Simulation summary

derived from AMSET without the carriers' screening of phonons (r²SCAN's bands fitted to HSE06's, with spin-orbit coupling), and from the phonons' Boltzmann equation (r²SCAN) run on Bi2Ge3O9 [P63/m, #176] finished: ZT_max (p-type, T = 600 K, κph scaled from 300 K) = 0.136
derived from AMSET without the carriers' screening of phonons (r²SCAN's bands fitted to HSE06's, with spin-orbit coupling), and from the phonons' Boltzmann equation (r²SCAN+rVV10) run on defect chalcopyrite Al2CdSe4 finished: ZT_max (p-type, T = 600 K, κph scaled from 300 K) = 0.179